{"formula": "Ga dangling bond (backed by two As and one O) with added Cl near the interface of Al2O3 on Ga-terminated GaAs(001)", "case": "0.7 Å into the GaAs from interface 1, the upper cation-terminated (001) face of GaAs against Al2O3", "xc": "HISS", "remark": "one site in one model; shallow levels aren't counted; a lower structure may be missing; the passivant also bonds to other atoms", "charge state stable throughout the band gap of GaAs [e]": 0.00}